Calculated properties

HSE06 run on luzonite-type AlAs4Ga3, Co interstitial defect (Co(i)), ordered alloy (remark: this charge state isn't settled) finished: distance from the Co atom to its nearest neighbour, Al (charge +1) = 2.55 Å